Zn and Zr co-doped wurtzite AlN (12.5% and 12.5% of cation sites, respectively), unstressed, disorder represented by a single Al36Zn6Zr6N48 quasirandom cell by r2SCAN+rVV10 -> mean Bader charge of Al 2.50 e, mean Bader charge of Zr 2.30 e, mean Bader charge of Zn 1.09 e, mean Bader charge of N -2.30 e
reaction NH* + O* → OH* + N* on Al-terminated θ-CuAl2(001) by optB88-vdW//rev-vdW-DF2 (remark: not checked against measurements) -> reaction energy (each species adsorbed separately) 1.32 eV
bare W(110), ordered monolayer of the phosphonic acid C8H19O3P (R-PO(OH)2 → RPO3H* + ½ H2, R = octyl), 4.04 molecules per nm², 2 per cell by rev-vdW-DF2 (remark: this kind of calculation missed its lab check; such tilts were far too large) -> mean tilt of the tails from the surface normal 43.5 degrees
Re(0001) bearing 1.0 terrace F per nm², etch step *ReO3 + *F → ReO3F(g) (the Re is an adatom, and takes F from the terrace), A = 1.05 nm² per surface cell by r2SCAN+rVV10 -> Bader charge of the reacting F atom at the transition state -0.68 e
the aqueous cleavage of the Si-O bond of SiF3-OB(OH)2 (a cluster model of borosilicate glass) by water, 3 further explicit waters, in pure water, associative path by LC-ωPBE-D3(BJ)/SMD//B3LYP-D4 (remark: this method missed its lab check) -> Gibbs energy of the product complex relative to the separated reactants (25 °C) -2.4 kJ/mol
reaction Ru(Me-amd)2(CO)2* + H* → Ru(Me-amd)(CO)2* + HMe-amd* on Ru(10-15), HMe-amd: N,N'-dimethylacetamidine, Me-amd: N,N'-dimethylacetamidinate by rev-vdW-DF2 (remark: this method puts whole depositions too far uphill) -> reaction energy (each species adsorbed separately) -1.15 eV
argutite (GeO2), Si-on-Ge substitution, neutral charge state, isotropic average by HSE06 (partly with r2SCAN force constants) + T-matrix and Boltzmann transport (remark: the same calculation in r2SCAN missed its lab check) -> lattice thermal conductivity at 300 K (1e17 defects/cm³) 52.5 W/(m K), lattice thermal conductivity at 300 K (1e18 defects/cm³) 52.4 W/(m K), lattice thermal conductivity at 300 K (1e19 defects/cm³) 52.0 W/(m K), lattice thermal conductivity at 300 K (1e20 defects/cm³) 48.7 W/(m K), lattice thermal conductivity at 300 K (1e21 defects/cm³) 34.8 W/(m K)
single Pd atom on free-standing monolayer 1H-WSe2 with a V_WSe6 vacancy complex (one W and its six Se neighbours missing), adsorbed state, relaxed by r2SCAN+rVV10 (remark: this method missed its lab check) -> distance from the sheet's mid-plane 0.50 Å
bare AlN(10-10), surface Al atom (bonded to 3 N, and to Cl of the adsorbate; 0.1 Å above the adsorbate-free surface's top heavy atom) beside the adsorbed product of the step MoO2Cl2 → MoO2Cl* + Cl*, coverage 1.08 per nm² by r2SCAN ΔSCF on r2SCAN+rVV10 geometries (remark: its lab check passed, but had no case like this; its calibration, in a metal, may not carry over; the product may have lower forms) -> core-level Al 2p3/2 binding energy (from the vacuum level of the adsorbate-free surface, calibrated to one measured line) 78.51 eV
CHNC adsorbed on Co(0001) by optB88-vdW//rev-vdW-DF2 (remark: the same calculation in rev-vdW-DF2 missed its lab check) -> formation energy (against CH4(g), NH3(g) and H2(g)) 3.82 eV
diamond-structure Ge (Fd-3m) in which B replaces 1.56% of the atoms (N_B = 6.8×10²⁰ cm⁻³), periodically repeated neutral dopants, lattice constants fixed at the undoped r2SCAN values, no SOC, L-point conduction band edge by DFT-r2SCAN (remark: not checked against measurements) -> Fermi level below the valence band edge (undoped host with as many holes in rigid bands) 0.328 eV, density of states at the Fermi level (undoped host with as many holes in rigid bands) 3.4e+21 per eV per cm³
polar orthorhombic (Pca21) Hf0.5Zr0.5O2 with Ge on 3.12% of the cation sites and Ti on 3.12% of the cation sites, stress-free, one quasi-random Hf15Zr15GeTiO64 cell, single domain, axis 1 the long one and 3 along the polarization as counted from fluorite by r2SCAN+rVV10 (remark: not checked against measurements) -> elastic constant C44 86 GPa, elastic constant C55 78 GPa, elastic constant C66 120 GPa
amorphous In-Ga-Zn oxide (In:Ga:Zn = 3:2:1), In atom (neighbours O at 2.08, 2.14, 2.16, 2.16 and 2.25 Å; nearest metal Zn at 3.07 Å; 4.17 Å from the defect) at an O vacancy holding one H (charge 0; as H on metal; the missing O was bonded to 1 In, 1 Ga and 1 Zn; nearest metals Zn at 1.9 Å, Ga at 1.9 Å, In at 2.2 Å, Ga at 3.3 Å and Ga at 3.8 Å) by LAK on r2SCAN geometries (remark: not checked against measurements; a learned potential made the glass; the isotropic part lacks core polarization; this form is never the stable one in HSE06) -> isotropic ¹¹⁵In hyperfine coupling 112 MHz, principal ¹¹⁵In hyperfine value (smallest in size) 108 MHz, principal ¹¹⁵In hyperfine value (middle in size) 109 MHz, principal ¹¹⁵In hyperfine value (largest in size) 119 MHz
monoclinic InGaZnO4 (P2/m), complex formed by a Zn monovacancy and a Ga-on-Zn antisite defect, Ga and Zn ordered in rows, charge 0, spin 1/2, about Cs symmetry, nucleus: O with 1 Zn at 2.02 Å and 3 In at 2.15 to 2.19 Å, 2.71 Å from the atom with the most spin by PBEsol on HSE06 geometries (remark: this charge is never the stable one) -> isotropic ¹⁷O hyperfine coupling a 1.83 MHz, axial ¹⁷O hyperfine coupling b (A∥ = a + 2b) -10.6 MHz, net spin on the atom (in its Voronoi cell) 0.063 electrons
an isolated pair of neutral S and Au atoms, lowest electronic state found, head-on collision, by centre-of-mass energy by scalar-relativistic PBE0 (remark: not checked against measurements) -> distance of closest approach (at 1 eV) 1.725 Å, distance of closest approach (at 3 eV) 1.655 Å, distance of closest approach (at 10 eV) 1.507 Å, distance of closest approach (at 30 eV) 1.310 Å, distance of closest approach (at 100 eV) 1.060 Å, distance of closest approach (at 300 eV) 0.835 Å
gas-phase reaction Al(CH2CHCH2)(C2H5)2 → Al(C2H5)2 + CH2CHCH2 by ωB97M(2)//PBE0-D3(BJ) (remark: not checked against measurements) -> reaction enthalpy at 298 K 294.6 kJ/mol
supported Cu cluster (2 atoms) on clean TiO2(110) in the rutile structure, unreacted with the surface by r2SCAN+rVV10 (remark: this method missed its lab check; the heaped form may be barely stable, or a saddle; depends on the slab's thickness) -> energy of the heaped or upright form less the flat-lying form 1.38 eV
bare Cu(111), methoxo(methyl)bis(methylcyclopentadienyl)hafnium adsorbed, 1.48 nm² cell by r2SCAN+rVV10 -> change in the cell's dipole moment on adsorption (positive if its positive end points outward) 0.84 e Å, change in work function on adsorption -1.03 eV, zero-point correction to the adsorption energy -0.04 eV, harmonic entropy of adsorption (250 °C, 1 bar) -196 J/(mol K)
isolated system of one neutral aluminum atom and one neutral chromium atom, in the lowest electronic state located by scalar-relativistic r2SCAN -> energy of the next electron configuration found above the lowest (0.15 Å apart) 0.13 eV, energy of the next electron configuration found above the lowest (0.2 Å apart) 0.55 eV, energy of the next electron configuration found above the lowest (0.3 Å apart) 0.73 eV, energy of the next electron configuration found above the lowest (0.35 Å apart) 0.16 eV, energy of the next electron configuration found above the lowest (0.4 Å apart) 0.70 eV, energy of the next electron configuration found above the lowest (0.8 Å apart) 0.32 eV
monoclinic HfO2, Y-on-Hf substitution, charge +1, spin 1, about C1 symmetry, nucleus: O with 3 Hf at 2.05 to 2.16 Å, 2.67 Å from the atom with the most spin by r2SCAN on HSE06 geometries (remark: a lower, rearranged state exists; in a test radical the isotropic part was over 25% off the all-electron value) -> isotropic ¹⁷O hyperfine coupling a -6.22 MHz, axial ¹⁷O hyperfine coupling b (A∥ = a + 2b) -5.62 MHz
As in place of one Al atom in the top plane of the Al/Ir-terminated IrAl(110) surface by BEEF-vdW on rescaled rev-vdW-DF2 geometries (remark: the same calculation in rev-vdW-DF2 missed its lab check on pure metals) -> substitution energy (As taken from gaseous AsH3 minus 3/2 H2, Al returned to solid Al) 0.09 eV, segregation energy (from the like site 4.4 Å deep, negative if this site is favored) -2.66 eV
sapphire (Al2O3), complex formed by interstitial O and a C-on-Al substitution, charge +2, spin 1/2, about C1 symmetry, nucleus: Al with 6 O at 1.79 to 2.10 Å, 1.93 Å from the atom with the most spin by PBEsol on HSE06 geometries -> quadrupole coupling eQVzz/h of ²⁷Al 2.96 MHz, net spin on the atom (in its Voronoi cell) -0.004 electrons
the gas-phase reaction MoOCl4 + HOSiH2OSiH2OH → MoO(OSiH2OSiH2OH)Cl3 + HCl, path: proton relay through the neighboring OH; second reactant: a molecular model of a pair of neighbouring silanols; surface modeled: silica by transition-state theory with Eckart tunneling on ωB97M-V//ωB97X-D3(BJ) (remark: not checked against measurements; the direct proton transfer may be lower) -> log10 of the reaction probability per collision (100 °C, high-pressure limit) -7.9, log10 of the reaction probability per collision (200 °C, high-pressure limit) -7.9, log10 of the reaction probability per collision (300 °C, high-pressure limit) -7.8, log10 of the reaction probability per collision (400 °C, high-pressure limit) -7.7
cubic CeO2, W-on-Ce substitution by r2SCAN with HSE06 band edges (remark: a further charge may be stable) -> highest stable charge 2 e, lowest stable charge 0.00 e
elementary step CH2NH2* → CHNH2* + H* at the Al/Sc-terminated (111) surface of Al3Sc by harmonic transition-state theory on RPBE//rev-vdW-DF2 -> log10 of the forward rate constant in s⁻¹ (200 °C) 1.2, log10 of the forward rate constant in s⁻¹ (300 °C) 3.2, log10 of the forward rate constant in s⁻¹ (400 °C) 4.6, log10 of the backward rate constant in s⁻¹ (300 °C, per site at unit coverages) 1.9
Mo(NH)F3(ad) → MoNF3(ad) + H(ad) on β-Mo2N(001) (Mo/N-terminated) by harmonic transition-state theory on optB88-vdW//rev-vdW-DF2 (remark: the same calculation in rev-vdW-DF2 missed its lab check on barriers) -> log10 of the forward rate constant in s⁻¹ (200 °C) 2.6, log10 of the forward rate constant in s⁻¹ (300 °C) 4.5, log10 of the forward rate constant in s⁻¹ (400 °C) 5.8, log10 of the backward rate constant in s⁻¹ (300 °C, per site at unit coverages) 3.7
SiHI3(a) → SiI3(a) + H(a) on the Si-terminated (111) face of CoSi2 by RPBE//rev-vdW-DF2 (remark: not checked against measurements) -> reaction energy (each species adsorbed separately) -0.94 eV
the reaction CH2N* → HCN* + H* on N/Ti-terminated TiN(100) by optB88-vdW//rev-vdW-DF2 (remark: the same calculation in rev-vdW-DF2 missed its lab check; the top lies below the separated reactants or products) -> activation barrier from the adsorbed reactant 0.87 eV
initially clean (100) surface of cubic TaN after 7.8 N per nm² were each replaced by 3 F, A = 0.77 nm² per surface cell by rev-vdW-DF2//r2SCAN+rVV10 (remark: a rebuilt layer, which a real surface needn't reach; r2SCAN+rVV10's magnetism here may be an artefact; the slab may be too thin; the starting surface has a lower form) -> work function 5.57 eV, change in work function from the unmodified surface 2.05 eV
isolated system of one neutral boron atom and one neutral hafnium atom, lowest-energy electronic solution found, vs. two non-interacting atoms by scalar-relativistic r2SCAN (remark: not checked against measurements) -> interaction energy (0.45 Å apart) 771.0 eV, interaction energy (0.5 Å apart) 560.4 eV, interaction energy (0.6 Å apart) 314.1 eV
Ti at the Cu(111)/TaN(0001) coincidence interface with N-terminated WC-type TaN, Γ = 1/0.66 atoms/nm², 4:3 interface supercell, twisted by 30°, TaN lattice strained -0.6% and -0.6% by DFT-PBEsol (remark: the same calculation in r2SCAN missed its lab check; an idealized interface, with no sites tried inside the TaN; the two sides sheared, so it depends on the coverage; the fracture surfaces are metastable) -> Rice-Wang change in the work of separation per solute atom (negative if embrittling) (solute on the TaN fracture surface) -0.93 eV
wurtzite AlN with Hf on 6.25% of the cation sites and compensating vacancies on 2.08% of the cation sites, (0001) film at +3% biaxial strain, one quasi-random Al44Hf3N48 cell, single domain by DFT-PBEsol (remark: the same calculation in r2SCAN+rVV10 missed its lab check) -> piezoelectric constant d33,f of a clamped film (along its normal) 13.67 pm/V